Computed values

* a-In–Ga–Zn–O with cation ratio In:Ga:Zn = 2:2:1, In atom (bonded to 6 O; to 5 O without the defect; 2.98 Å from the defect) at interstitial H (charge +1; as a hydroxyl; nearest metals In at 2.7 Å, Zn at 2.9 Å, In at 3.0 Å, Zn at 3.0 Å and In at 3.0 Å): HSE06 on r2SCAN geometries (remark: such values missed their lab check, which had only other elements; a learned potential made the glass; includes a lasting rearrangement of the glass) quadrupole coupling C_Q of ¹¹⁵In -195 MHz
* bare TiO<sub>2</sub> anatase (101) surface, O atom (bonded to C) of intact adsorbed CoCp(CO)2, coverage = 0.86/nm2: HSE06 ΔSCF on r2SCAN+rVV10 geometries (remark: not checked against measurements) core-level O 1s binding-energy shift (relative to O bonded to C in gaseous CoCp(CO)2) -0.12 eV
* reaction Ru(dmpd)2* + O* → Ru(CH3C(CH)CHC(CH2)CH3)(dmpd)* + OH* on Ru(0001) precovered with 7.5 O per nm², 1.59 nm² cell, dmpd: 2,4-dimethylpentadienyl: RPBE//rev-vdW-DF2 (remark: the clean surface's cell may differ in width) energy of the transition state less that on the clean surface, both relative to the gas 0.96 eV
* Si vacancy near the interface of HfO<sub>2</sub>/SiO<sub>2</sub> on Si (110), 2.7 Å into the Si from interface 4, the lower (110) face of Si against SiO2, at a site bonded to 4 Si: hybrid DFT (HSE06) (remark: one site in one model; a nearby site is lower; a lower state of another sort isn't counted; not converged with the cell's size; this method missed its lab check) transition level above valence band of Si (+1/0) 0.36 eV, transition level below conduction band of Si (+1/0) 0.76 eV, transition level above valence band of amorphous HfO2 (+1/0) 2.94 eV, transition level below conduction band of amorphous HfO2 (+1/0) 2.62 eV, transition level above valence band of amorphous SiO2 (+1/0) 3.95 eV, transition level below conduction band of amorphous SiO2 (+1/0) 3.53 eV
* reaction SiH3N(CH3)2* → N(CH3)2* + SiH3* on Si-terminated PtSi(011) (axes b < a < c) precovered with 5.1 F per nm², lateral cell area: 1.58 nm²: harmonic transition-state theory on r2SCAN+rVV10//rev-vdW-DF2 (remark: the same calculation in rev-vdW-DF2 missed its lab check on clean surfaces' barriers; the surface itself rearranges; the layer rearranges into a higher form than its reference, and a lower one may exist; may be too fast, as any rise to the separated fragments isn't counted) log10 of the forward rate constant in s⁻¹ (200 °C) 1.8, log10 of the forward rate constant in s⁻¹ (300 °C) 3.5, log10 of the forward rate constant in s⁻¹ (400 °C) 4.7
* alpha-Al2O3 [R-3c], Cr on Al's site, charge +2, spin 1/2, about C1 symmetry, nucleus: Al with 6 O at 1.82 to 2.05 Å, 2.84 Å from the atom with the most spin: PBEsol on HSE06 geometries (remark: the sign means little, as η is near 1) quadrupole coupling eQVzz/h of ²⁷Al 2.66 MHz
* F_O in a-InGaZnO<sub>4</sub> (cooling rate 3 K/ps), where the removed O had bonds to Zn (1.96 Å), Ga (2.02 Å) and In (2.19 and 2.26 Å): hybrid DFT (HSE06) (remark: a learned potential made the glass; not checked against measurements; one site in one model; one of its charges may have a lower form; in a larger cell the conduction band may take its electrons) transition level below conduction band (+1/-1) -0.65 eV
* the aqueous cleavage of the Al-N bond of [Al(OH)3-NH2]⁻ (a cluster model of AlN in an alkali) by HF, 3 further explicit waters, etchant at 1 mol/L, a path on which the metal first binds the new group: ωB97M-V/C-PCM//B3LYP-D4 (remark: this method missed its lab check; the change with temperature is unreliable; the metal has fewer neighbors than in many solids, so may react far more easily than its film; the metal may hold too few waters; ωB97M-V's barriers on metals are below measured ones) log10 of the Eyring rate per bond in s⁻¹ (80 °C, 1 mol/L of etchant) 10.6
* α-cristobalite SiO2(101) with 4.9 single silanols per nm², reaction Y-O-H* + SiH3(NiPr2) → Y-O-SiH3* + HNiPr2 (next cycle's ligand exchange; following O-H* + YCp3 → O-Y(C5H5)2* + CpH and then O-Y(C5H5)2* + H2O → O-Y(C5H5)(OH)* + CpH and then O-Y(C5H5)(OH)* + H2O → O-Y(OH)2* + CpH; the grafted Y is bonded to three O and one OH of the surface), 1.63 nm² cell: r2SCAN+rVV10 (remark: a surface group had already gained or lost an atom, unlike in the equation; the reference surface relaxed to a lower form; the starting fragment isn't quite the equation's; charges from the smooth valence density) Bader charge of the reacting O atom at the transition state -1.49 e, Bader charge of the reacting H atom at the transition state 0.58 e, Bader charge of the reacting Si atom at the transition state 2.79 e, Bader charge of the reacting N atom at the transition state -1.35 e
* GaN, substitutional Ca on the Ga site adjacent to substitutional Mn on the Ga site, total spin moment of 3 μB in the 0 charge state and 4 μB in the -1 charge state: hybrid DFT (HSE06) mass-weighted displacement ΔQ between the charge states (0/-1) 1.24 amu^½ Å, largest displacement of an atom between the charge states (0/-1) 0.14 Å
* zinc-blende ZnS(110) with as many H<sub>2</sub>S as top-layer Zn, one in three dissociated to SH and H, C atom (in C5H16NSi, which has no bond to the surface; bonded to 3 H and Si; one of 3 alike) of reacted SiMe3(NMe2) (turned into C5H16NSi (with H from the slab, with no bond to the surface)), coverage = 0.82/nm2: PBEsol ΔSCF on r2SCAN+rVV10 geometries (remark: its lab check passed, but had no case like this; the surface is metastable, as it has a lower form; other products may be lower) core-level C 1s binding energy (from the vacuum level of the adsorbate-free surface, calibrated to one measured line) 290.44 eV
* hydroxylated bixbyite Y2O3(111), with 3.1 bridging OH per nm², Si atom (in SiH3; bonded to 3 H, and to O of the surface) of the adsorbed product of the step O-H* + SiH3(NiPr2) → O-SiH3* + HNiPr2, coverage 0.52 per nm²: r2SCAN ΔSCF on r2SCAN+rVV10 geometries (remark: not checked against measurements; the product may have lower forms) core-level Si 2p3/2 binding-energy shift (relative to Si bonded to 3 H and N in gaseous SiH3(NiPr2)) -0.82 eV, initial-state part of the Si 2p3/2 shift (relative to Si bonded to 3 H and N in gaseous SiH3(NiPr2)) 0.02 eV, final-state (screening) part of the Si 2p3/2 shift (relative to Si bonded to 3 H and N in gaseous SiH3(NiPr2)) -0.84 eV
* gaseous GeH3(hmds), name: (bis(trimethylsilyl)amino)germane: binary-encounter-Bethe (BEB) theory on Hartree-Fock orbitals with an ωB97M-V threshold (remark: not checked against measurements) total electron-impact ionization cross section at 70 eV 29.4 Å², total electron-impact ionization cross section at 100 eV 28.3 Å², total electron-impact ionization cross section at 200 eV 22.0 Å², total electron-impact ionization cross section at 500 eV 12.7 Å², total electron-impact ionization cross section at 1000 eV 7.60 Å²
* perovskite-phase SrHfO<sub>3</sub> with C occupying 1 of the Hf sites in 8 formula units, zero stress, P1, pseudocubic a ≤ b ≤ c, monodomain, 0 K, clamped: r2SCAN+rVV10 with PBEsol's Born charges and ε∞ (remark: this method missed its lab check) lowest principal static permittivity 21.1, middle principal static permittivity 21.6, highest principal static permittivity 26.7
* hydroxylated rutile SnO<sub>2</sub>(110) (OH_t 4.7 nm⁻², OH_br 4.7 nm⁻²), surface O atom (bonded to H and Sn, and to Zn of the adsorbate; 0.1 Å above the adsorbate-free surface's top heavy atom; one of 2 alike) beside the adsorbed product of the step O-H* + O-ZnEt* → (O)2Zn* + C2H6 (earlier: ZnEt2 binds at O-H and loses Et as C2H6), coverage = 0.78/nm2: HSE06 ΔSCF on r2SCAN+rVV10 geometries (remark: its lab check passed, but had no case like this; the product may have lower forms) core-level O 1s binding energy (from the vacuum level of the adsorbate-free surface, calibrated to one measured line) 537.33 eV, core-level O 1s binding-energy shift (relative to the substrate's own line) 1.30 eV
* entrance-channel complex of the protolysis MoI4(g) + (CH3)2NNH2(g) → Mo(CH3N(CH3)NH)I3(g) + HI(g), triplet: r2SCAN-D4//ωB97X-D3(BJ) (remark: not checked against measurements) enthalpy at 298 K relative to the separated reactants -68.5 kJ/mol
* Pt<sub>2</sub>Al<sub>3</sub> [P-3m1], free-standing 2.99 nm thick (10-10) film, 25-layer slab, Al-terminated on both sides: PBEsol on rescaled r2SCAN geometries density of states at the Fermi level 0.154 states/(eV atom)
* gas-phase dissociative ionization e⁻ + GeH2(NMe2)2 → GeH2(NMe2) + NMe2⁺ (rearranged) + 2 e⁻: CCSD(T)//ωB97X-D3(BJ) (remark: not checked against measurements) thermochemical threshold energy at 0 K 8.84 eV
* the gas-phase protolysis Ta(CH3O)3Cl2 + CH3OH → Ta(CH3O)4Cl + HCl: r2SCAN-D4//ωB97X-D3(BJ) (remark: the same calculation in ωB97M-V missed its lab check on activation energies; the saddle lies below the separated products) activation enthalpy at 298 K (from separated reactants, singlet path) -17.0 kJ/mol
* aqueous cleavage of the Si-O bond of Si(OH)3-OSO2OH (a cluster model of SiO2 in sulfuric acid) by HO2⁻ (keeping its O-O bond), 3 additional explicit H₂O, etchant at 1 mol L⁻¹, alternative pathway (associative) rather than the lowest found: r2SCAN-D4/SMD//B3LYP-D4 (remark: this method missed its lab check) Gibbs energy barrier at 25 °C (largest rise from the reactants or any minimum reached first) 43.5 kJ/mol
* amorphous GeO2, reaction Ge-O + NH3 → Ge-NH2 + H-O of one molecule with one Ge-O bond, at one 1.76 Å bond picked for a low product, with the attacked Ge bonded to 4 O, and the leaving O to 2 Ge at an angle of 142° to the bond: transition-state theory on r2SCAN+rVV10 (remark: not checked against measurements; a learned potential made the glass; may be several orders of magnitude too high; no tunnelling or back reaction) log10 of the rate constant in s⁻¹ (once the molecule is beside the bond, 25 °C) 3.7, log10 of the rate per bond in s⁻¹ (in equilibrium with the gas at 1 bar, 25 °C) 3.7
* the reaction SiH3CH3* → SiH2CH3* + H* on Si-terminated C54-TiSi2(111) precovered with 10.3 Cl per nm², 1.36 nm² cell: RPBE//rev-vdW-DF2 (remark: the layer has a lower arrangement that the search missed; the barrier may be too high, as the path starts above the reactants' lowest state; the surface itself rearranges; counts from the reactant's rearranged layer; the top may be too high, as its layer is in a higher form than the reactant's; may include a further rebuilding of the surface; it binds differently on the clean surface; the clean surface's value is doubtful) energy of the transition state less that on the clean surface, both relative to the gas 2.13 eV
* reaction TaCp2* → Ta(Cp)* + (Cp)* on N-terminated ε-TaN(10-11): optB88-vdW//rev-vdW-DF2 (remark: this method puts whole depositions too far uphill) reaction energy (each species adsorbed separately) -0.21 eV
* H at an O vacancy site in amorphous In Sn oxide with In and Sn in the atomic ratio 9:1, E<sub>F</sub> − E<sub>CBM</sub> = 0, vs. ½O<sub>2</sub> and ½H<sub>2</sub>: hybrid DFT (HSE06) (remark: a learned potential made the glass; not checked against measurements; some of its traps are shallow in r2SCAN, and may ionise in a larger cell) standard deviation over sites of the formation energy (charge +1) 0.52 eV